{"compound": "Y₆TaNbO₁₄ (yttrium tantalum niobium oxide)", "space_group": "C2, #5", "method": "PBEsol", "bulk modulus [GPa]": 146}
{"compound": "Pt₃S₃Te₂Se", "space_group": "Cm, #8", "method": "rVV10", "bulk modulus [GPa]": 50}